DD-PBE0 on HSE06 geometries gives interstitial Au (Au_i) in 4H-silicon carbide (4H polytype, charge 0, spin 1/2, about C1 symmetry, nucleus: Si with 4 C at 1.85 to 1.91 Å and 1 Si at 2.45 Å, 2.45 Å from the atom with the most spin) (remark: this charge is never the stable one) a net spin within the atom's Voronoi cell of 0.036 electrons.

r²SCAN gives a W atom (bonded to 1 O at 2.31 Å and 10 W at 2.58 to 3.25 Å; bonded to the added O; 2.2 Å into the electrode from the electrode's outer plane) at interstitial O (2.5 Å into the electrode from the electrode's outer plane) in a stack of W(110)/monoclinic HfO2(010)/W(110) stack (remark: one small model of the interface) a Bader charge on W in the ground state of 0.16 e.

optB86b-vdW on r2SCAN geometries predicts that a substitutional La impurity at the Si site (LaSi) in RuSi (ruthenium monosilicide) (Pm-3m, cubic) (remark: not checked against measurements) has a defect formation energy of dissolved La, chemical potentials fixed by bulk La and bulk Si of 2.80 eV.

HSE06 on r2SCAN geometries gives an O atom (bonded to 3 In; 3.09 Å from the defect) at an O vacancy (charge +2; the missing O was bonded to 1 In and 2 Ga; nearest metals In at 1.9 Å, Ga at 2.5 Å, Ga at 2.6 Å, Ga at 3.0 Å and Ga at 3.3 Å) in amorphous phase of In-Ga-Zn-O with 2:3:1 cation stoichiometry (remark: such values missed their lab check; a learned potential made the glass) an electric quadrupole coupling constant C_Q of the O-17 nucleus of -5.05 MHz.

r²SCAN predicts that Pt on Co's site near Co on Si's site in CoSi2 (cobalt disilicide) (Fm-3m, cubic) has a relaxation volume in a 192-site supercell of 9.6 Å3, a minimum interatomic distance between the defect atom and Si of 2.42 Å and a Bader net charge of the platinum atom forming the defect of -2.26 e.

r2SCAN+rVV10//rev-vdW-DF2 gives C2H4 on CO-precovered Ir(211) (4.4 CO/nm²) (1.82 nm² cell) (remark: the same calculation in rev-vdW-DF2 missed its lab check on clean surfaces) an adsorption energy, with more negative values meaning stronger binding of -2.00 eV.

ωB97M-V/C-PCM//B3LYP-D4 gives OH⁻-mediated Si–N bond breaking in the SiF3-N(SiH3)2 cluster model of silicon nitride in water (6 further explicit waters, etchant at 1 mol/L, associative path) (remark: this method missed its lab check; the change with temperature is unreliable; ωB97M-V's Si-N barriers are far below those from measured etch rates) a per-bond log10 TST rate (rate in s⁻¹) for 1 M etchant at T = 80 °C of -0.2.

TASK gives interstitial H near the interface of amorphous Al2O3 on ZnO(11-20) (4.2 Å into the amorphous Al2O3 from interface 2, bonded to 1 O at charge +1, bonded to 1 Al at charge -1) (remark: one site in one model; shallow levels aren't counted; includes a wider rearrangement of the stack) a defect charge q stable over the whole ZnO bandgap of 1 e.

r²SCAN gives an O atom (bonded to 3 In; 3.88 Å from the defect) at interstitial H (charge -1; as a hydroxyl; nearest metals In at 2.3 Å, In at 2.6 Å, In at 2.7 Å, In at 2.9 Å and In at 3.0 Å) in amorphous form of In2O3 (remark: such values missed their lab check; a learned potential made the glass; metals trap two of the electrons, and in HSE06 such forms are almost never as stable as charge +1; includes a lasting rearrangement of the glass; the sign means little, as η is near 1) an electric quadrupole coupling constant C_Q of the O-17 nucleus of 3.96 MHz and a quadrupole asymmetry parameter η of 0.93.

optB88-vdW//rev-vdW-DF2 predicts that the reaction Ti(CH3)2Cp2* → Ti(cyclo[CCHCHCHCH])(CH3)2(Cp)* + H* on Si-terminated C54-TiSi2(111) precovered with 8.8 Si per nm² (1.82 nm² cell) (remark: the same calculation in rev-vdW-DF2 missed its lab check on clean surfaces' barriers; the search may have missed a lower arrangement of the layer) has a transition-state level on the energy profile, with the gas-phase reactant as zero of 0.08 eV.

RPBE predicts that ZnS (zinc sulfide) (F-43m, cubic) (in tension along [110], other stresses relaxed) has a σ_true (tension, ε = 1%) of 0.83 GPa, a σ_true (tension, ε = 2.5%) of 2.03 GPa, a σ_true (tension, ε = 5%) of 3.84 GPa, a σ_true (tension, ε = 7.5%) of 5.44 GPa, a σ_true (tension, ε = 10%) of 6.76 GPa and a σ_true (tension, ε = 12.5%) of 7.81 GPa.

HSE06 on r2SCAN+rVV10 geometries gives Lu-doped antipolar orthorhombic Pbca ZrO2 with 6.25% Lu on the cation sites and 1.56% charge-compensating O vacancies on the O sites (clamped to the polar phase's (111) plane at +2% biaxial strain, in its own lowest orientation, one quasi-random Zr30Lu2O63 cell) (remark: not checked against measurements) a theoretical band gap (counting any defect levels) of 5.07 eV.

r2SCAN+rVV10 gives the reaction Si-H* + Si2Cl6 → Si-Si(SiCl3)Cl2* + HCl (ligand exchange on a hydrogen-ended surface; SiCl3 = trichlorosilyl) on silicon (110) surface with one Si–H bond per top-layer atom (1.25 nm² cell) (remark: its k-points omit Γ, so the gap may be too wide) a lowest unoccupied orbital energy of the slab on the vacuum scale after the step, once any gaseous product has left of -3.73 eV.

r2SCAN+rVV10 gives an O atom (in C3H7O2V; bonded to V) of the adsorbed product of the step O-VO(OiPr)2* + H → O-VO(OiPr)* + iPrOH (earlier: VO(OiPr)3 binds at O-H and loses OiPr as iPrOH) on α-cristobalite SiO2(101) surface with 4.9 single silanol groups per nm² (coverage 0.61 per nm²) (remark: the product may have lower forms) a d_O-V of 1.58 Å and a height relative to the topmost heavy atom of the surface before adsorption of 2.2 Å.

HSE06 on r2SCAN geometries predicts that a Zn atom (bonded to 5 O; 3.78 Å from the defect) (the lower in coupling of 2 such) at an O vacancy with one H 2.8 Å away (charge -1; as H on metal; the missing O was bonded to 2 In, 1 Ga and 1 Zn; the metals nearest to the vacant site are In at 1.5 Å, In at 2.1 Å, Zn at 2.2 Å, Ga at 2.2 Å and Ga at 3.4 Å) in amorphous phase of In-Ga-Zn-O with 3:1:2 cation stoichiometry (remark: such values missed their lab check; a learned potential made the glass; metals trap two of the electrons, and in HSE06 such forms are almost never as stable as charge +1) has a ⁶⁷Zn C_Q of -25.6 MHz.

RPBE//rev-vdW-DF2 predicts that RuCp2 adsorbed on Ru(10-15) precovered with 8.9 NH per nm² (1.69 nm² cell) (remark: the same calculation in rev-vdW-DF2 missed its lab check on clean surfaces) has an adsorption energy, with more negative values meaning stronger binding of 0.38 eV.